Simulation summary

crystal  symmetry  case  method  remark  isotropic ⁷⁵As hyperfine coupling a [MHz]  axial ⁷⁵As hyperfine coupling b (A∥ = a + 2b) [MHz]
zinc-blende GaAs  F-43m  Os on Ga's site, charge 0, spin 1/2, about C3v symmetry, nucleus: As with 1 Os at 2.40 Å and 3 Ga at 2.46 Å, 2.4 Å from the atom with the most spin  r2SCAN on HSE06 geometries  sensitive to the k-mesh; the isotropic part lacks core polarization; in a test radical the isotropic part was over 25% off the all-electron value  133  20.0